Simulation summary

| crystal | system | theory | remark | minimum segregation energy over all sites, relative to a substitutional site in bulk NiAl (negative if bound) [eV] |
|---|---|---|---|---|
| substitutional S on the Ni sublattice at the Σ9 (221)/[1-10] STGB in CsCl-type NiAl | 1 solute atom per 0.74 nm² | r2SCAN meta-GGA | not checked against measurements | -1.28 |